| Crystal | Symmetry | System | Method | Remark | CBM depth below vacuum [eV] |
|---|---|---|---|---|---|
| CaBi2O4 | Fdd2 | (110) slab, 8.2 Å slab | DFT-PBEsol | - | 2.17 |
| Ag2SnSe3 | Cmc2_1 | (010) slab, 7.3 Å slab | HLE16 | - | 5.75 |
| Ga2NP | Pmc2_1 | (110) slab, 6.1 Å slab | HISS | - | 3.20 |
| K2AgVSe4 | Fddd | (100) surface, 4.4 Å film | DFT-HSE06 | - | 3.67 |
| SrMg2O3 | Immm | (100) slab, 5.0 Å slab | DFT-r2SCAN | - | 2.18 |
| ordered Sn0.5Ge0.5Se2 | C2/c | isolated sheet, thickness of 2 layers | N12 | - | 5.22 |
| InCrS3 | - | neutral Cr-on-In antisite in a sheet, simulation box of 20 atoms | DFT-HSE06 | doubtful | 4.77 |
| Na2ZnSiSe4 | I-4 | (100) surface, 16.6 Å film | vdW-DF3-opt1 | - | 3.76 |
| MoSSe | Pmmn | sheet, 4 layers | HSE06+D3 | - | 4.03 |
| CsAgTeCl6 | P312 | (11-20) slab, 6.9 Å slab | HISS | - | 3.96 |
| Li2TeI6 | - | isolated sheet | DFT-r2SCAN | - | 4.22 |
| MgCd3SSe3 | Cm | (010) slab, 10.6 Å slab | TASK | - | 3.07 |
| Mn2CoO6 | - | neutral Co-on-Mn antisite in a sheet, 27-atom cell | r2SCAN+rVV10 | not the ground state | 7.64 |
| Mg2BN2Br | C2/c | (001) slab, 12.2 Å slab | DFT (LDA) | - | 2.98 |
| Pb3SSeTe | C2/m | (100) slab, 19.5 Å slab | DFT-HSE06 | - | 3.80 |
| NbVO5 | P2_1/m | (010) slab, 7.4 Å slab | r2SCAN+D3(BJ) | - | 5.02 |
| RbNaHgF6 | P312 | (11-20) slab, 8.8 Å slab | r2SCAN+SOC | - | 7.69 |
| HfTaSi2C4 | P3m1 | (11-20) surface, 6.5 Å film | DFT-PBEsol | - | 3.40 |
| LiBC | P6_3/mmc | (11-20) slab, 4.1 Å slab | DFT-PBEsol | - | 3.75 |
| ordered Mg0.2Cd0.8S | I-4m2 | (100) slab, 4.1 Å slab | mBEEF | - | 3.71 |
| LaCrOSe2 | C2/m | (010) surface, 5.8 Å film | DFT-HSE06 | - | 3.06 |
| Cd2ZnSe3 | - | (110) surface slab, approximately 8 Å in thickness, {21-30}-oriented in the parent hexagonal frame, tellurium in place of the outermost selenium | DFT (LDA) | - | 4.27 |
| In5GaSb6 | C2 | (100) slab, 13.7 Å slab | PBEsol+D3(BJ) | - | 3.92 |
| ordered CdS0.2Te0.8 | I-4m2 | (100) slab, 4.5 Å slab | DFT-PBEsol | - | 3.73 |
| PbSnS2 | - | (10-10) surface slab, ~8 Å slab cut parallel to {211} of the cubic parent structure, with Sr occupying the outermost Pb sites | N12-SX | - | 2.54 |
| Rb2MgCl2Br2 | I4/mmm | (100) surface, 12.5 Å film | r2SCAN+rVV10 | - | 1.59 |
| BaCaSn | - | (001) surface slab, around 10 angstroms thick, outermost barium swapped out for strontium | DFT-r2SCAN | - | 2.21 |
| BaAgSF | P4/nmm | (100) surface, 8.4 Å film | BEEF-vdW | - | 2.85 |
| LaBrI2 | P2_1/m | (001) slab, 15.0 Å slab | DFT-HSE06 | - | 3.47 |
| Al2B4N5P | R3 | isolated sheet, 1 ML | rev-vdW-DF2 | doubtful | 3.82 |
| CdZn4O5 | I-4 | (100) surface, 11.0 Å film | WC | - | 5.00 |
| ordered Mg0.5Cd0.5O | Pmmn | (001) slab, 12.8 Å slab | DFT-HSE06 | - | 3.82 |